Computed values

PBE predicts that hexagonal hafnium carbide (P6$_{3}$mc, no. 186) has a lattice parameter a of 3.662 Å and a lattice parameter c of 10.87 Å.

r2SCAN+D3(BJ) gives the tetragonal zirconium titanate (100) surface (I-4m2, no. 119) (5.8 Å film) a surface energy γ of 1.04 J/m².

PBEsol predicts that a slab model of the (11-20) surface of cadmium silicon phosphide (about 8 Å thick (on the ordered crystal's own axes)) has a lattice parameter a of 6.764 Å, a lattice parameter b of 6.895 Å, a mean nearest-neighbour (NN) spacing of 2.272 Å and a vertical distance between the top and bottom atoms of 7.150 Å.

PBEsol predicts that a neutral Co vacancy in HfCo2 (Fd-3m) (24-atom cell) has a mean outward NN displacement Δr around the defect of -0.021 Å and a max. displacement of host atoms of 0.024 Å.